Calculated properties

TiNi2Pb (space group Fm-3m, cubic) by OFR2 -> E_form -0.2 eV/atom